{"formula": "C5H8N6O", "sg": "P21/c", "xc": "r2SCAN+rVV10", "computed direct gap Eg^dir [eV]": 4.06}
{"formula": "Nb3MoMn8", "sg": "No. 1", "xc": "r2SCAN meta-GGA", "maximum spin moment within an atomic sphere [μ_B]": 2.94}
{"formula": "Er3O2F5", "sg": "No. 62", "xc": "r2SCAN meta-GGA", "conduction-band effective mass [m_e]": 0.56}
{"formula": "Sc2MoGa5", "sg": "No. 107", "xc": "r2SCAN meta-GGA", "Mo quadrupolar coupling constant CQ (absolute value) [MHz]": 2.72, "highest-frequency Mo NQR line [MHz]": 0.815}